DFT results

ωB97X-D3(BJ) predicts that the product complex of the gas-phase ligand exchange SiHCl2CH2CH3 + Zn(C2H5)2 → SiHCl(CH2CH3)2 + Zn(C2H5)Cl (singlet) has a r_Zn–Cl (bond formed during the reaction) of 2.14 Å and a Mayer bond order of the new Zn–Cl bond made by the reaction of 0.93.